Ti3Mo2Tc2 [I4/mmm], (110) surface by r²SCAN => surface energy σ 2.54 J/m^2
RhIrSb [Pnma], (1 0 0) surface by r²SCAN => surface energy σ 1.02 J/m^2
Nb3Ni2Si [Imma], (1 1 0) surface, no spin by r²SCAN => surface energy σ 2.51 J/m^2
SrZr2N3 [P-3m1], (01-12) surface by r²SCAN => surface energy σ 1.09 J/m^2
Rh3In5GaTe [Fmm2], (1 0 1) surface by r²SCAN => surface energy σ 0.90 J/m^2
Li4Sc3Zr7Ir8Cu3Sn6Sb4 [Cm], (2 0 -1) surface by r²SCAN (remark: may be polar) => surface energy σ 1.68 J/m^2
Th4ZrAgIn2 [I4/mcm], (210) surface by r²SCAN => surface energy σ 1.17 J/m^2
CdAlBS4 [I-4], (1 0 3) surface by r2SCAN+rVV10 => surface energy σ 0.75 J/m^2
Ni2MnGa [Fm-3m], (211) surface by r²SCAN => surface energy σ 1.94 J/m^2
Y2PdPb6 [Fm-3m], (3 1 1) surface by r²SCAN (remark: perhaps lowered by a distortion) => surface energy σ 0.18 J/m^2
A15 Nb3Pt [Pm-3n], (2 1 0) surface by r²SCAN => surface energy σ 2.60 J/m^2
InAl4N5 [Cmc21], (5 3 0) surface by r²SCAN => surface energy σ 2.24 J/m^2
HfCo3B2 [P6/mmm], (11-20) surface, no spin by r²SCAN => surface energy σ 3.19 J/m^2
Ho2ScHfB8 [P6/mmm], (0001) surface by r²SCAN => surface energy σ 2.88 J/m^2
CeNi3 [P63/mmc], (10-13) surface, no spin by r2SCAN+rVV10 => surface energy σ 1.86 J/m^2
Sc3Ti2Ge3 [P63/mcm], (10-10) surface by GGA-PBEsol => surface energy σ 1.77 J/m^2
NbAs [I41md], (0 0 1) surface by r2SCAN+rVV10 => surface energy σ 2.39 J/m^2
Co4SiP3 [Pm], (2 1 0) surface by r²SCAN => surface energy σ 1.75 J/m^2
Ba6Sr4V6O25 [P1], (0 0 1) surface by r²SCAN (remark: may be polar) => surface energy σ 0.59 J/m^2
ZnIr2S4 [Pnma], (101) surface, another cut by r²SCAN => surface energy σ 0.87 J/m^2
WSi2 [C2/m], (010) surface by r²SCAN => surface energy σ 2.18 J/m^2
Sc2Ta2W3Re2 [P-3m1], (11-20) surface by r2SCAN+rVV10 => surface energy σ 3.15 J/m^2
CsHf3Te3 [P63/m], (11-20) surface by r2SCAN+rVV10 => surface energy σ 0.28 J/m^2
Sr9Bi2Te6 [P-1], (0 1 -1) surface by r2SCAN+rVV10 (remark: may be polar) => surface energy σ 0.70 J/m^2
SrLa5W2O12Cl5 [P-1], (0 1 0) surface by r2SCAN+rVV10 => surface energy σ 0.61 J/m^2
Ba16GdSc15O40 [Pm], (20-1) surface by r²SCAN => surface energy σ 0.83 J/m^2
La2SnO [I-42d], (2 1 1) surface by r²SCAN => surface energy σ 0.65 J/m^2
As2SeS2 [C2/m], (4 0 -1) surface by r2SCAN+rVV10 => surface energy σ 0.26 J/m^2
ThCr2Si2-type ScCo2Si2, (1 0 3) surface, no spin by r²SCAN => surface energy σ 2.06 J/m^2
Mn4GeSi3 [R3], (10-11) surface by r²SCAN => surface energy σ 1.58 J/m^2
SrCu2SnSe4 [Ama2], (011) surface by r²SCAN (remark: may be polar) => surface energy σ 0.42 J/m^2
UTa3 [Fm-3m], (1 0 0) surface by r2SCAN+rVV10 => surface energy σ 2.58 J/m^2